Q: What does SCAN+rVV10 give for MgS2O6 (R3) (remark: doubtful)?
A: The mh* (harmonic average over directions) is 2.708 m0.